Task: estimate the rev-vdW-DF2 result for HCO adsorbed on I-precovered Mo(110) with 6.2 I atoms per nm² (1.12 nm² cell) (remark: this method missed its lab check on clean surfaces).
Answer: formation energy (against CH4(g), H2O(g) and H2(g)) 0.93 eV and change in adsorption energy from the clean surface (positive if weaker) 0.74 eV

Q: What does r2SCAN+rVV10//rev-vdW-DF2 give for Al(N(CH3)2)(C2H5) adsorbed on Al-terminated D023-ZrAl3(110) (remark: the same calculation in rev-vdW-DF2 missed its lab check)?
A: The formation energy (against Al(s), CH4(g), NH3(g) and H2(g)) is 1.52 eV.